DFT results

TeSe2 in No. 5, at 300 K; r2SCAN+rVV10; frequency below which heat is carried (50%) 36 cm-1; frequency below which heat is carried (90%) 66 cm-1